1. 4H-SiC, nearest-neighbor $\mathrm{Be_{Si}}$–$\mathrm{Ga_{Si}}$ pair, 4H polytype, charge 0, spin 1/2, on the hexagonal site of Si and the hexagonal site of Si, about C1 symmetry, nucleus: Si with 4 C at 1.85 to 1.91 Å, 1.85 Å from the atom with the most spin: DD-PBE0 on HSE06 geometries (remark: not fully relaxed; probably depends on the cell's size; the isotropic part lacks core polarization) Si-29 contact hyperfine constant 11.1 MHz, A$_{dip}$(²⁹Si) (A∥ = A$_{iso}$ + 2A_dip) -0.73 MHz
2. alpha-Al2O3 (R-3c), Ga on Al's site next to Si on Al's site, charge 0, spin 1/2, about C3 symmetry, nucleus: Si with 6 O at 1.81 to 1.82 Å, part of the defect, 2.9 Å from the atom with the most spin: DFT-HSE06 (remark: this charge is never the stable one; the isotropic part lacks core polarization) Si-29 contact hyperfine constant 3.35 MHz, A$_{dip}$(²⁹Si) (A∥ = A$_{iso}$ + 2A_dip) -0.47 MHz
3. diamond cubic Si (Fd-3m), Au on Si's site next to Se on Si's site, charge +1, spin 1, about C3v symmetry, nucleus: Si with 3 Si at 2.33 to 2.34 Å and 1 Au at 2.40 Å, 2.4 Å from the atom with the most spin, mean of 3 alike: DD-PBE0 on HSE06 geometries (remark: the ground state is unsure; the isotropic part lacks core polarization) Si-29 contact hyperfine constant -38.9 MHz, A$_{dip}$(²⁹Si) (A∥ = A$_{iso}$ + 2A_dip) -14.1 MHz
4. alpha-quartz SiO2 (P3221), Zr on Si's site next to interstitial O, charge +1, spin 1/2, about C1 symmetry, nucleus: Si with 4 O at 1.60 to 1.64 Å, 3.52 Å from the atom with the most spin: DD-PBE0 on HSE06 geometries (remark: the isotropic part lacks core polarization) Si-29 contact hyperfine constant -0.19 MHz, A$_{dip}$(²⁹Si) (A∥ = A$_{iso}$ + 2A_dip) -0.32 MHz
5. β-Si$_{3}$N$_{4}$ (P6$_{3}$/m, No. 176), point defect $\mathrm{Hg_{Si}}$, charge +1, spin 3/2, about C1 symmetry, nucleus: Si with 4 N at 1.71 to 1.74 Å, 1.74 Å from the atom with the most spin, the lower in isotropic coupling's size of 2 such: DFT-HSE06 (remark: the ground state is unsure; the isotropic part lacks core polarization) Si-29 contact hyperfine constant 9.58 MHz, A$_{dip}$(²⁹Si) (A∥ = A$_{iso}$ + 2A_dip) -0.11 MHz
6. hafnon (HfSiO$_{4}$), nearest-neighbor $\mathrm{B_{Si}}$–$\mathrm{Y_{Hf}}$ pair, charge -1, spin 1/2, about Cs symmetry, nucleus: Si with 4 O at 1.62 to 1.63 Å, 4.84 Å from the atom with the most spin: DD-PBE0 on HSE06 geometries (remark: the isotropic part lacks core polarization) Si-29 contact hyperfine constant 0.95 MHz, A$_{dip}$(²⁹Si) (A∥ = A$_{iso}$ + 2A_dip) -0.33 MHz
7. zircon-type ZrSiO$_{4}$, nearest-neighbor $\mathrm{N_{O}}$–$\mathrm{P_{Si}}$ pair, charge +1, spin 1/2, about Cs symmetry, nucleus: Si with 4 O at 1.62 to 1.63 Å, 3.55 Å from the atom with the most spin, mean of 2 alike: r2SCAN on HSE06 geometries (remark: the isotropic part lacks core polarization) Si-29 contact hyperfine constant 1.01 MHz, A$_{dip}$(²⁹Si) (A∥ = A$_{iso}$ + 2A_dip) -0.33 MHz
8. zinc-blende Si$_{0.5}$Ge$_{0.5}$ (F-43m, No. 216), point defect $\mathrm{Mn_{Si}}$, an ordered alloy, charge -1, spin 2, about Cs symmetry, nucleus: Si with 4 Ge at 2.37 to 2.41 Å, 3.95 Å from the atom with the most spin, mean of 3 alike: DFT-HSE06 (remark: may be spin-contaminated; the isotropic part lacks core polarization) Si-29 contact hyperfine constant -5.88 MHz, A$_{dip}$(²⁹Si) (A∥ = A$_{iso}$ + 2A_dip) -0.49 MHz